First-principles data

crystal  space group  case  theory  remark  principal ⁶⁹Ga hyperfine value (smallest in size) [MHz]  principal ⁶⁹Ga hyperfine value (middle in size) [MHz]  principal ⁶⁹Ga hyperfine value (largest in size) [MHz]
wurtzite GaN  P63mc  N on Ga's site, charge -1, spin 1/2, about Cs symmetry, nucleus: Ga with 4 N at 1.93 to 2.14 Å, 3.08 Å from the atom with the most spin, mean of 2 alike  HSE06 hybrid DFT  the isotropic part lacks core polarization  11.4  11.5  16.2